Calculations on an O atom (bonded to 2 Ga and 1 Zn; 3.30 Å from the defect) at an O vacancy holding one H (charge +1; as H on metal; the missing O was bonded to 3 Ga; nearest metals Ga at 1.8 Å, Ga at 2.0 Å, Ga at 2.2 Å, Ga at 3.1 Å and Zn at 3.1 Å) in amorphous oxide with a metal composition of In:Ga:Zn = 1:4:1 with HSE06 on r2SCAN geometries (remark: such values missed their lab check; a learned potential made the glass) yield an electric quadrupole coupling constant C_Q of the O-17 nucleus of 5.67 MHz.